{"compound": "amorphous InGaZnO₄ cooled from the melt at 270 K/ps", "system": "O atom (bonded to 1 In, 1 Ga and 1 Zn; 3.73 Å from the defect) at interstitial H (charge -1; as a hydroxyl; nearest metals Zn at 2.5 Å, In at 2.5 Å, In at 2.7 Å, Zn at 2.7 Å and Zn at 2.8 Å)", "method": "r2SCAN", "remark": "such values missed their lab check; a learned potential made the glass; the structure isn't a minimum in HSE06; it may ionize in a larger cell; metals trap two of the electrons, and in HSE06 such forms are almost never as stable as charge +1; includes a lasting rearrangement of the glass", "¹⁷O quadrupole coupling C_Q (eQV_zz/h) [MHz]": 4.74, "asymmetry parameter η of the electric field gradient tensor": 0.65}